Calculated properties

rhombohedral PbHgTc2O8 [No. 166] by r2SCAN + SOC -> valence-band spin splitting 0.00 meV, k-linear spin-splitting coefficient of the valence band 0.00 eV Å, spin-splitting energy ΔE (CB) 0.00 meV, spin-splitting coefficient αCB 0.00 eV Å
Fr2PtPo2 [Immm] by r2SCAN + SOC -> valence-band spin splitting 0.00 meV, k-linear spin-splitting coefficient of the valence band 0.00 eV Å, spin-splitting energy ΔE (CB) 0.00 meV, spin-splitting coefficient αCB 0.00 eV Å